Calculations on ReCaF₆ [Fm-3m] with r²SCAN yield a site magnetic moment (max.) of 1.48 Bohr magnetons, a μ_0M_s of 0.00 T and an energy of the lowest non-ferromagnetic order relative to the ferromagnetic state of -2 meV per magnetic atom.
With r²SCAN, we obtain for cubic Ba2BiTaO6 [Fm-3m] a density ρ of 7.93 g cm⁻³, an energy relative to the most stable decomposition products of 25 meV atom⁻¹ and an energy of cohesion of 5.89 eV atom⁻¹.
With r²SCAN, we obtain for NiPa₂SbP [P6₃/mmc] a dissimilarity of the filled nickel d states to those of copper of 0.08 eV.
Calculations on Be6O3N2 [R3m] with PBE yield an average volume per atom of 7 Å3/atom.
Calculations on Ba2TaReO6 [Fm-3m] with r²SCAN yield a site magnetic moment (max.) of 1.08 Bohr magnetons, a μ_0M_s of 0.17 T, a magnitude of the spin polarisation P at the Fermi energy of 100 % and an energy of the lowest non-ferromagnetic order relative to the ferromagnetic state of 123 meV per magnetic atom.
Calculations on Fe₃LiO₆ [R3] with r²SCAN yield a site magnetic moment (max.) of 3.63 Bohr magnetons, a μ_0M_s of 0.00 T and an energy of the lowest non-ferromagnetic order relative to the ferromagnetic state of -191.5 meV per magnetic atom.
With HSE06, we obtain for HfLu₂H₂O₄ [P4₂/nmc] a calculated bandgap energy of 4.1 eV.
Calculations on Li7N2F [R-3m] with PBE yield a magnetic moment of 0.0 μB/atom.